DFT results

r2SCAN+rVV10 run on SiMe3(NMe2) adsorbed on Ge(100)-(2×1), with one Cl on each dimer atom, molecularly adsorbed at 0.78 per nm² finished: shortest nonbonded distance from N of the adsorbed species to Cl of the substrate surface = 2.88 Å
ωB97X-D3(BJ) run on the transition state of the gas-phase abstraction IrCl3 + CH3 → IrCl2 + CH3Cl, quartet path finished: spin density summed over the first reactant's atoms = 2.81
detailed balance with unit sticking on rev-vdW-DF2 run on HCl/RhAl(110) with mixed Al/Rh termination (remark: this method missed its lab check on binding energies; some starts fell apart, so it may be short-lived) finished: log10 k_des (s⁻¹) at 200 °C = 11.3, log10 k_des (s⁻¹) at 300 °C = 11.6, log10 k_des (s⁻¹) at 400 °C = 11.9
HISS run on an O vacancy near the interface of amorphous Al2O3 on amorphous InGaZn4O7, 0.4 Å into the amorphous Al2O3 from interface 2, total charge +2, reaction: H in the O vacancy + H on a nearby anion → the vacancy + H2 (remark: one path at one site in one model; not checked against measurements) finished: energy difference between final and initial states, E_f − Ei = 0.73 eV
HSE06 at r2SCAN's lattice run on beta-Ga2O3 in C2/m, no. 12, N substitutional on O paired with a Ga vacancy defect, charge +4, at a 4-fold site of Ga and a 4-fold site of O, C1 but nearly Cs symmetry, local vibrational mode: the 2nd highest of 3 (remark: its lab check passed, but had no case like this) finished: harmonic frequency = 1434 1/cm
transition-state theory on r2SCAN+rVV10 with PBEsol's prefactor run on single Rh adatom at an A-type step on Rh(111) with Zn in every other edge site (remark: this method missed its lab check on barriers; the slab's magnetism may be an artefact; the added element's arrangement is assumed) finished: edge-diffusion jump rate per path along the base of the step at 25 °C = 0.13 s⁻¹, edge-diffusion jump rate per path along the base of the step at 100 °C = 71 s⁻¹, edge-diffusion jump rate per path along the base of the step at 250 °C = 92000 s⁻¹, edge-diffusion jump rate per path along the base of the step at 400 °C = 4.9e+06 s⁻¹
transition-state theory on rev-vdW-DF2//r2SCAN+rVV10 run on amorphous Al2O3 surface bearing 7.2 OH groups per nm², reaction Mo(C6H6)2 → Mo(C6H6)* + C6H6 at a full inhibitor layer of acetylacetone (enol) (bound by Hacac + OH* → C5H7O2* + H2O; 3.6 per nm²), less one molecule per cell,, supercell area 1.11 nm², p_gas = 10 Pa (remark: not checked against measurements; a lower path may exist; from a constrained structure, not a true saddle; one patch of a glass that a learned potential made; the constraint may raise the top; the slab has a lower form; the true top may be higher; with estimated vibrations) finished: log10 k_fwd (k_fwd in s⁻¹, adsorbed reactant) at 250 °C = -10.3
B2GP-PLYP-D3(BJ)//ωB97X-D3(BJ) run on gas-phase dissociation ZrCpCl → ZrCp + Cl (remark: not checked against measurements; a ground state's spin is unsure) finished: dissociation energy at 0 K = 5.74 eV
r2SCAN+rVV10 run on OH-terminated a-InGaZnO4 (rearranged) after substitution of Cl for 5.2 OH per nm², surface unit cell of 1.16 nm² (remark: a rebuilt layer, which a real surface needn't reach; from a provisional projection; one patch of a glass that a learned potential made) finished: average Cl–Ga ICOHP of added Cl bonded to 1 Ga = -7.46 eV, ⟨ICOBI⟩(Cl–Ga), added Cl, CN_Ga = 1 = 0.94
optB88-vdW//r2SCAN+rVV10 run on W(110) (clean surface), tricarbonyl(trimethylenemethane)ruthenium adsorbed on a full inhibitor layer of butylphosphonic acid (bound by BuPO3H2 → PC4H10O3* + ½ H2; 5.4 per nm²), less one molecule per cell,, 1.48 nm² surface unit cell (remark: not checked against measurements; the reference layer relaxed to a lower form) finished: energy change on adsorption of the intact molecule (negative if bound) = -0.59 eV
CCSD(T)//PBE0-D3(BJ) run on gas-phase reaction InH2(NHMe) → InH3 + HN=CH2 (remark: not checked against measurements) finished: ΔH_298K for the reaction = 124.4 kJ/mol
transition-state theory on optB88-vdW//r2SCAN+rVV10 run on amorphous HfO2 surface bearing 6.7 OH groups per nm², reaction [C4H9S]* + Hf(NMe2)4 → NMe2* + [C4H9S]Hf(NMe2)3 (Hf(NMe2)4 = tetrakis(dimethylamido)hafnium) at a full inhibitor layer of butanethiol (bound by BuSH + OH* → C4H9S* + H2O; 3.3 per nm²), supercell area 1.19 nm², p_gas = 10 Pa (remark: not checked against measurements; from a constrained structure, not a true saddle; one patch of a glass that a learned potential made; with estimated vibrations) finished: log10 k_fwd (k_fwd in s⁻¹, adsorbed reactant) at 250 °C = -3.4